First-principles data

* MgCdZnHgS4 (space group I-4): PET-OMAD-S (machine-learned potential) shear modulus (Hill average) 20.16 GPa, Young's modulus (Hill average) 54.56 GPa, highest zone-centre vibration of the computed cell 350.3 cm⁻¹, energy of mixing from MgCdHg2S4 and MgCdZn2S4 in the I-42m structure -2.819 meV/atom, Poisson's ratio (Hill average) 0.353, longitudinal speed of sound in a polycrystal 4.287 km/s
* PbCdSn2Te4 (space group C2/m): PBEsol shear modulus (Hill average) 20.15 GPa, Young's modulus (Hill average) 52.99 GPa, Poisson's ratio (Hill average) 0.315, longitudinal speed of sound in a polycrystal 3.208 km/s, transverse speed of sound in a polycrystal 1.668 km/s, elastic Debye temperature 177.7 K
* Sr2ZnGe2OS6 (space group P-42_1m, No. 113): r2SCAN shear modulus (Hill average) 25.50 GPa, Young's modulus (Hill average) 65.28 GPa, elastic constant C11 88.88 GPa, elastic constant C12 38.01 GPa, elastic constant C13 26.52 GPa, elastic constant C33 86.38 GPa
* CsTlO2 (space group C2/m): r2SCAN shear modulus (Hill average) 22.84 GPa, Young's modulus (Hill average) 62.56 GPa, elastic constant C11 118.8 GPa, elastic constant C12 87.25 GPa, elastic constant C13 42.88 GPa, elastic constant C33 138.3 GPa
* BaScCuSe3 (space group Cmcm, No. 63): PBEsol shear modulus (Hill average) 32.56 GPa, Young's modulus (Hill average) 81.92 GPa, Poisson's ratio (Hill average) 0.258
* Ag6Al (space group R-3, No. 148): SevenNet-0 (machine-learned potential) shear modulus (Hill average) 15.32 GPa, Young's modulus (Hill average) 43.55 GPa, elastic constant C11 114.0 GPa, elastic constant C12 80.53 GPa, elastic constant C13 78.63 GPa, elastic constant C33 122.3 GPa
* MgCd3Hf4Pt6 (space group Pm): PET-MAD-S 1.6 (machine-learned potential) shear modulus (Hill average) 32.08 GPa, Young's modulus (Hill average) 89.17 GPa, highest zone-centre vibration of the computed cell 328.3 cm⁻¹, energy of mixing from Mg2Hf2Pt3 and Cd2Hf2Pt3 in the R3m structure -2.609 meV/atom, Poisson's ratio (Hill average) 0.390, longitudinal speed of sound in a polycrystal 3.564 km/s
* Sr2Pt4NiGe3 (space group P-4m2, No. 115): MACE-MPA-0 (machine-learned potential) shear modulus (Hill average) 16.57 GPa, Young's modulus (Hill average) 47.02 GPa, elastic constant C11 132.0 GPa, elastic constant C12 55.60 GPa, elastic constant C13 93.49 GPa, elastic constant C33 147.1 GPa
* Ga2PbBr6 (space group R3, No. 146): LDA shear modulus (Hill average) 8.42 GPa, Young's modulus (Hill average) 22.34 GPa, elastic constant C11 35.87 GPa, elastic constant C12 14.86 GPa, elastic constant C13 13.76 GPa, elastic constant C33 35.71 GPa
* In3GaP3Sb (space group Amm2, No. 38): r2SCAN shear modulus (Hill average) 34.11 GPa, Young's modulus (Hill average) 86.87 GPa, Poisson's ratio (Hill average) 0.274, Vickers hardness (empirical estimate) 5.150 GPa, longitudinal speed of sound in a polycrystal 4.709 km/s, transverse speed of sound in a polycrystal 2.629 km/s
* Y2GeSb (space group Cmcm, No. 63): PET-OMAD-S (machine-learned potential) shear modulus (Hill average) 36.98 GPa, Young's modulus (Hill average) 93.96 GPa, Poisson's ratio (Hill average) 0.270, longitudinal speed of sound in a polycrystal 4.388 km/s, transverse speed of sound in a polycrystal 2.462 km/s, elastic Debye temperature 277.8 K
* ZrTaCo3Ni (space group R3m, No. 160): EAM (force field) shear modulus (Hill average) 67.00 GPa, Young's modulus (Hill average) 177.7 GPa, highest zone-centre vibration of the computed cell 399.5 cm⁻¹, energy of mixing from ZrTaCo4 and ZrTaNi4 in the F-43m structure 0.842 meV/atom, Poisson's ratio (Hill average) 0.326, longitudinal speed of sound in a polycrystal 4.963 km/s